First-principles data

Task: estimate the Boltzmann equation in the hybrid HSE06 result for Y2SiS (space group I41/amd) (temperature: 300) (remark: without scattering by electrons; metallic, and in good metals electrons carry most of the heat; the lattice part leaves out scattering by electrons, so may be too high).
Answer: mean lattice thermal conductivity at 300 K by the Boltzmann equation in HSE06 14.42 W/(m K), lattice thermal conductivity in its worst direction at 300 K by the Boltzmann equation in HSE06 11.47 W/(m K) and ratio of the best direction's lattice thermal conductivity to the worst's at 300 K by the Boltzmann equation in HSE06 1.39

Q: What does Boltzmann equation in the hybrid HSE06 give for SrMg(CO3)2 (space group R-3) (temperature: 300)?
A: The mean lattice thermal conductivity at 300 K by the Boltzmann equation in HSE06 is 2.96 W/(m K), the lattice thermal conductivity in its worst direction at 300 K by the Boltzmann equation in HSE06 is 2.45 W/(m K), the ratio of the best direction's lattice thermal conductivity to the worst's at 300 K by the Boltzmann equation in HSE06 is 1.31, the mean width of the phonons, as a share of their frequency, at 300 K by the Boltzmann equation in HSE06 is 3.93 % and the share of the lattice thermal conductivity that is tunnelling between modes at 300 K by the Boltzmann equation in HSE06 is 12.41 %.

Q: What does Boltzmann equation in the hybrid HSE06 give for Ba2Hf7O16 (space group R-3) (temperature: 300)?
A: The mean lattice thermal conductivity at 300 K by the Boltzmann equation in HSE06 is 4.62 W/(m K), the lattice thermal conductivity in its worst direction at 300 K by the Boltzmann equation in HSE06 is 3.99 W/(m K), the ratio of the best direction's lattice thermal conductivity to the worst's at 300 K by the Boltzmann equation in HSE06 is 1.48, the mean width of the phonons, as a share of their frequency, at 300 K by the Boltzmann equation in HSE06 is 2.74 % and the share of the lattice thermal conductivity that is tunnelling between modes at 300 K by the Boltzmann equation in HSE06 is 14.29 %.

Task: estimate the Boltzmann equation in the hybrid HSE06 result for Ca2ZrO4 (space group Pbam) (temperature: 300).
Answer: mean lattice thermal conductivity at 300 K by the Boltzmann equation in HSE06 8.40 W/(m K), lattice thermal conductivity in its worst direction at 300 K by the Boltzmann equation in HSE06 6.04 W/(m K), ratio of the best direction's lattice thermal conductivity to the worst's at 300 K by the Boltzmann equation in HSE06 2.13, mean width of the phonons, as a share of their frequency, at 300 K by the Boltzmann equation in HSE06 2.17 % and share of the lattice thermal conductivity that is tunnelling between modes at 300 K by the Boltzmann equation in HSE06 5.53 %

Q: What does Boltzmann equation in the hybrid HSE06 give for ilmenite NaSbO3 (space group R-3) (temperature: 300)?
A: The mean lattice thermal conductivity at 300 K by the Boltzmann equation in HSE06 is 9.19 W/(m K), the lattice thermal conductivity in its worst direction at 300 K by the Boltzmann equation in HSE06 is 3.03 W/(m K), the ratio of the best direction's lattice thermal conductivity to the worst's at 300 K by the Boltzmann equation in HSE06 is 4.05, the mean width of the phonons, as a share of their frequency, at 300 K by the Boltzmann equation in HSE06 is 1.48 % and the share of the lattice thermal conductivity that is tunnelling between modes at 300 K by the Boltzmann equation in HSE06 is 2.36 %.

When ZnO (hexagonal, P63mc) is measured, the thermal conductivity is 54 W/(m K) (300 K, mean over crystal axes).
Task: estimate the Boltzmann equation in the hybrid HSE06 result for ZnO (space group F-43m) (temperature: 300).
Answer: mean lattice thermal conductivity at 300 K by the Boltzmann equation in HSE06 59.70 W/(m K), lattice thermal conductivity in its worst direction at 300 K by the Boltzmann equation in HSE06 59.70 W/(m K), ratio of the best direction's lattice thermal conductivity to the worst's at 300 K by the Boltzmann equation in HSE06 1.00, mean width of the phonons, as a share of their frequency, at 300 K by the Boltzmann equation in HSE06 0.82 % and share of the lattice thermal conductivity that is tunnelling between modes at 300 K by the Boltzmann equation in HSE06 0.66 %

Task: estimate the Boltzmann equation in the hybrid HSE06 result for MgNi2F6 (space group P-31m) (temperature: 300) (remark: without scattering by spins).
Answer: mean lattice thermal conductivity at 300 K by the Boltzmann equation in HSE06 9.41 W/(m K), lattice thermal conductivity in its worst direction at 300 K by the Boltzmann equation in HSE06 7.93 W/(m K) and ratio of the best direction's lattice thermal conductivity to the worst's at 300 K by the Boltzmann equation in HSE06 1.28

In experiments on As2Se3 (amorphous), the thermal conductivity is 0.205 W/(m K).
Q: What does Boltzmann equation in the hybrid HSE06+D3 give for monoclinic As2Se3 (temperature: 300) (remark: relaxed again to a volume 9% smaller than its try's)?
A: The mean lattice thermal conductivity at 300 K by the Boltzmann equation in HSE06 is 2.21 W/(m K), the lattice thermal conductivity in its worst direction at 300 K by the Boltzmann equation in HSE06 is 0.95 W/(m K), the ratio of the best direction's lattice thermal conductivity to the worst's at 300 K by the Boltzmann equation in HSE06 is 3.71, the mean width of the phonons, as a share of their frequency, at 300 K by the Boltzmann equation in HSE06 is 0.99 % and the share of the lattice thermal conductivity that is tunnelling between modes at 300 K by the Boltzmann equation in HSE06 is 4.04 %.

Task: estimate the Boltzmann equation in the hybrid HSE06 result for Mg2SnSiAs4 (space group I-4) (temperature: 300).
Answer: mean lattice thermal conductivity at 300 K by the Boltzmann equation in HSE06 13.99 W/(m K), lattice thermal conductivity in its worst direction at 300 K by the Boltzmann equation in HSE06 13.90 W/(m K), ratio of the best direction's lattice thermal conductivity to the worst's at 300 K by the Boltzmann equation in HSE06 1.02, mean width of the phonons, as a share of their frequency, at 300 K by the Boltzmann equation in HSE06 0.62 % and share of the lattice thermal conductivity that is tunnelling between modes at 300 K by the Boltzmann equation in HSE06 0.39 %

Q: What does Boltzmann equation in the hybrid HSE06 give for chalcopyrite CdSiAs2 (temperature: 300)?
A: The mean lattice thermal conductivity at 300 K by the Boltzmann equation in HSE06 is 8.44 W/(m K), the lattice thermal conductivity in its worst direction at 300 K by the Boltzmann equation in HSE06 is 7.83 W/(m K), the ratio of the best direction's lattice thermal conductivity to the worst's at 300 K by the Boltzmann equation in HSE06 is 1.12 and the mean width of the phonons, as a share of their frequency, at 300 K by the Boltzmann equation in HSE06 is 0.93 %.

Task: estimate the Boltzmann equation in the hybrid HSE06+D3 result for NdBiO2Br2 (space group P4/nmm) (temperature: 300) (remark: relaxed again to a c axis 9% shorter than its try's).
Answer: mean lattice thermal conductivity at 300 K by the Boltzmann equation in HSE06 2.83 W/(m K), mean width of the phonons, as a share of their frequency, in HSE06 at 300 K 3.1 % and share of the lattice thermal conductivity that is tunnelling between modes in HSE06 at 300 K 6.11 %

Task: estimate the Boltzmann equation in the hybrid HSE06 result for MgB2O4 (space group Pbcn) (temperature: 300).
Answer: mean lattice thermal conductivity at 300 K by the Boltzmann equation in HSE06 6.74 W/(m K), lattice thermal conductivity in HSE06 at 300 K in the worst direction 3.74 W/(m K), ratio of the lattice thermal conductivity in HSE06 at 300 K in the best direction to that in the worst 3.27, mean width of the phonons, as a share of their frequency, in HSE06 at 300 K 2.2 % and share of the lattice thermal conductivity that is tunnelling between modes at 300 K by the Boltzmann equation in HSE06 9.00 %

Task: estimate the Boltzmann equation in the hybrid HSE06 result for CaMgGeO4 (space group Pnma) (temperature: 300).
Answer: mean lattice thermal conductivity at 300 K by the Boltzmann equation in HSE06 6.01 W/(m K), lattice thermal conductivity in its worst direction at 300 K by the Boltzmann equation in HSE06 4.53 W/(m K), ratio of the best direction's lattice thermal conductivity to the worst's at 300 K by the Boltzmann equation in HSE06 1.54, mean width of the phonons, as a share of their frequency, at 300 K by the Boltzmann equation in HSE06 1.84 % and share of the lattice thermal conductivity that is tunnelling between modes at 300 K by the Boltzmann equation in HSE06 6.36 %

As measured, Cu2O (Pn-3m) has a thermal conductivity of 0.0558 W/(cm K) (299.6 K, 99.96% pure, large single crystal).
Q: What does Boltzmann equation in the hybrid HSE06 give for Cu2O (space group Pn-3m) (temperature: 300)?
A: The mean lattice thermal conductivity at 300 K by the Boltzmann equation in HSE06 is 8.02 W/(m K), the lattice thermal conductivity in its worst direction at 300 K by the Boltzmann equation in HSE06 is 8.02 W/(m K), the ratio of the best direction's lattice thermal conductivity to the worst's at 300 K by the Boltzmann equation in HSE06 is 1.00, the mean width of the phonons, as a share of their frequency, at 300 K by the Boltzmann equation in HSE06 is 1.25 % and the share of the lattice thermal conductivity that is tunnelling between modes at 300 K by the Boltzmann equation in HSE06 is 1.99 %.

Q: What does Boltzmann equation in the hybrid HSE06 give for ordered Mg0.2Zn0.8Te (space group I-4) (temperature: 300)?
A: The mean lattice thermal conductivity at 300 K by the Boltzmann equation in HSE06 is 14.10 W/(m K), the lattice thermal conductivity in HSE06 at 300 K in the worst direction is 14.0 W/(m K), the ratio of the best direction's lattice thermal conductivity to the worst's at 300 K by the Boltzmann equation in HSE06 is 1.02, the mean width of the phonons, as a share of their frequency, at 300 K by the Boltzmann equation in HSE06 is 1.01 % and the share of the lattice thermal conductivity that is tunnelling between modes at 300 K by the Boltzmann equation in HSE06 is 0.87 %.

Task: estimate the Boltzmann equation in the hybrid HSE06 result for AlMoO3 (space group P21/m) (temperature: 300) (remark: without scattering by spins).
Answer: mean lattice thermal conductivity at 300 K by the Boltzmann equation in HSE06 21.35 W/(m K), lattice thermal conductivity in its worst direction at 300 K by the Boltzmann equation in HSE06 14.05 W/(m K) and ratio of the best direction's lattice thermal conductivity to the worst's at 300 K by the Boltzmann equation in HSE06 2.25

Q: What does Boltzmann equation in the hybrid HSE06+D3 give for Mg2In2SeS4 (space group P-3m1) (temperature: 300)?
A: The mean lattice thermal conductivity at 300 K by the Boltzmann equation in HSE06 is 7.63 W/(m K), the lattice thermal conductivity in its worst direction at 300 K by the Boltzmann equation in HSE06 is 2.20 W/(m K), the ratio of the best direction's lattice thermal conductivity to the worst's at 300 K by the Boltzmann equation in HSE06 is 4.69, the mean width of the phonons, as a share of their frequency, at 300 K by the Boltzmann equation in HSE06 is 2.01 % and the share of the lattice thermal conductivity that is tunnelling between modes at 300 K by the Boltzmann equation in HSE06 is 2.24 %.

Q: What does Boltzmann equation in the hybrid HSE06 give for CuGa2AsSe2 (space group I-4m2) (temperature: 300)?
A: The mean lattice thermal conductivity at 300 K by the Boltzmann equation in HSE06 is 8.61 W/(m K), the lattice thermal conductivity in its worst direction at 300 K by the Boltzmann equation in HSE06 is 6.28 W/(m K), the ratio of the best direction's lattice thermal conductivity to the worst's at 300 K by the Boltzmann equation in HSE06 is 1.56, the mean width of the phonons, as a share of their frequency, at 300 K by the Boltzmann equation in HSE06 is 1.49 % and the share of the lattice thermal conductivity that is tunnelling between modes at 300 K by the Boltzmann equation in HSE06 is 1.09 %.

Task: estimate the Boltzmann equation in the hybrid HSE06 result for CuHg2BS4 (space group I-4) (temperature: 300).
Answer: mean lattice thermal conductivity at 300 K by the Boltzmann equation in HSE06 1.04 W/(m K), lattice thermal conductivity in its worst direction at 300 K by the Boltzmann equation in HSE06 0.89 W/(m K), ratio of the best direction's lattice thermal conductivity to the worst's at 300 K by the Boltzmann equation in HSE06 1.25, mean width of the phonons, as a share of their frequency, at 300 K by the Boltzmann equation in HSE06 4.50 % and share of the lattice thermal conductivity that is tunnelling between modes at 300 K by the Boltzmann equation in HSE06 13.00 %

Task: estimate the Boltzmann equation in the hybrid HSE06 result for ZnTa2O6 (space group P42/mnm) (temperature: 300).
Answer: mean lattice thermal conductivity at 300 K by the Boltzmann equation in HSE06 4.37 W/(m K), lattice thermal conductivity in its worst direction at 300 K by the Boltzmann equation in HSE06 3.79 W/(m K), ratio of the best direction's lattice thermal conductivity to the worst's at 300 K by the Boltzmann equation in HSE06 1.23, mean width of the phonons, as a share of their frequency, at 300 K by the Boltzmann equation in HSE06 4.27 % and share of the lattice thermal conductivity that is tunnelling between modes at 300 K by the Boltzmann equation in HSE06 15.73 %

Task: estimate the Boltzmann equation in the hybrid HSE06 result for CdHfO3 (space group Pnma) (temperature: 300).
Answer: mean lattice thermal conductivity at 300 K by the Boltzmann equation in HSE06 3.43 W/(m K), lattice thermal conductivity in its worst direction at 300 K by the Boltzmann equation in HSE06 3.27 W/(m K), ratio of the best direction's lattice thermal conductivity to the worst's at 300 K by the Boltzmann equation in HSE06 1.13, mean width of the phonons, as a share of their frequency, at 300 K by the Boltzmann equation in HSE06 3.31 % and share of the lattice thermal conductivity that is tunnelling between modes at 300 K by the Boltzmann equation in HSE06 15.43 %

Task: estimate the Boltzmann equation in the hybrid HSE06 result for Be2PbGeAs4 (space group I-4) (temperature: 300).
Answer: mean lattice thermal conductivity at 300 K by the Boltzmann equation in HSE06 22.04 W/(m K), lattice thermal conductivity in its worst direction at 300 K by the Boltzmann equation in HSE06 18.74 W/(m K), ratio of the best direction's lattice thermal conductivity to the worst's at 300 K by the Boltzmann equation in HSE06 1.26, mean width of the phonons, as a share of their frequency, at 300 K by the Boltzmann equation in HSE06 0.37 % and share of the lattice thermal conductivity that is tunnelling between modes at 300 K by the Boltzmann equation in HSE06 0.22 %

Task: estimate the Boltzmann equation in the hybrid HSE06 result for MgHgSeS (space group P3m1) (temperature: 300).
Answer: mean lattice thermal conductivity at 300 K by the Boltzmann equation in HSE06 3.30 W/(m K), lattice thermal conductivity in its worst direction at 300 K by the Boltzmann equation in HSE06 2.15 W/(m K), ratio of the best direction's lattice thermal conductivity to the worst's at 300 K by the Boltzmann equation in HSE06 1.80, mean width of the phonons, as a share of their frequency, at 300 K by the Boltzmann equation in HSE06 4.16 % and share of the lattice thermal conductivity that is tunnelling between modes at 300 K by the Boltzmann equation in HSE06 3.01 %

Q: What does Boltzmann equation in the hybrid HSE06 give for In2GeTe (space group I-42d) (temperature: 300) (remark: k-mesh untested)?
A: The mean lattice thermal conductivity at 300 K by the Boltzmann equation in HSE06 is 5.50 W/(m K), the lattice thermal conductivity in its worst direction at 300 K by the Boltzmann equation in HSE06 is 5.09 W/(m K) and the ratio of the best direction's lattice thermal conductivity to the worst's at 300 K by the Boltzmann equation in HSE06 is 1.12.